Calculated properties

Within LAK with a full core hole on r2SCAN geometries, an O atom (of a hydroxyl; neighbours Zn at 2.10 Å (which has 4 O), In at 2.17 Å (5 O), In at 2.65 Å (6 O); H at 0.974 Å; 0.97 Å from the defect) at interstitial H (charge +1; as a hydroxyl; nearest metals Ga at 2.4 Å, Zn at 2.5 Å, In at 2.6 Å, In at 3.1 Å and Zn at 3.1 Å) in InGaZnO4 (amorphous, quench rate = 3 K/ps) (broadening = 1 eV, energy calibrated to expt. ZnO peak) (remark: such values missed their lab check; a learned potential made the glass) is found to have an onset energy of the oxygen K-edge NEXAFS spectrum at the 0.25 Mb level of 533.45 eV, a center of mass of the O K-edge XAS spectrum between 528 and 548 eV of 539.19 eV, an O K-edge NEXAFS peak position (1st of 3) of 536.0 eV, an energy of the 2nd of 3 peaks in the O K-edge XANES of 539.1 eV and a position of the 3rd of 3 oxygen K-edge X-ray absorption peaks of 546.7 eV.